DFT results

Fe5Ga (C2/m) / r2SCAN / shortest bond length from Fe to its first coordination sphere: 2.432 Å / longest Fe bond length in the first coordination shell: 2.971 Å